Q: What does HSE06+D3(BJ) give for an O vacancy near the interface of amorphous Al$_{2}$O$_{3}$ on one-layer WSe$_{2}$ (at a depth of 4.1 Å in amorphous Al$_{2}$O$_{3}$ from interface 1, 4-fold coordinated by Al) (remark: one site in one model; a metastable level; this method missed its lab check; includes rebonding)?
A: The vertical trap level above E$_{V}$ of monolayer WSe$_{2}$ for charge 0 to +1 is -0.42 eV, the reorganization energy in the final charge state, q = 0 → +1 is 2.06 eV and the configuration-coordinate difference ΔQ between the +1 and 0 charge states is 9.4 amu^½ Å.